Ti3V3Ir2 (Pmm2) | r²SCAN | partial DOS of Ti 3d states at E_F per eV and Ti atom 0.65 | partial DOS of V 3d states at E_F per eV and V atom 0.80 | partial DOS of Ir 5d states at E_F per eV and Ir atom 0.25
Ca₂Y (Cmcm) | r²SCAN | partial DOS of Ca 3d states at E_F per eV and Ca atom 0.65 | partial DOS of Y 4d states at E_F per eV and Y atom 1.12